Simulation summary

Formula & Space group & Method & B$_0$ [GPa] \\
\hline
LiAgCl2 & R3m & optB88-vdW & 25 \\